[hybrid DFT (HSE06)] CaCd7Al4As4S8 (Cm, monoclinic): calculated band gap = 1.65 eV
[r2SCAN+U] GaV2O4 (I41/amd, tetragonal): states at Fermi level = 0.13 per eV per atom
[DFT (r2SCAN)] Zr4TaNbN6 (Pm): shear modulus = 179 GPa, Young's modulus = 444 GPa
[r2SCAN+U] CrMoO4 (C2/m, monoclinic): density = 4.78 g/cm³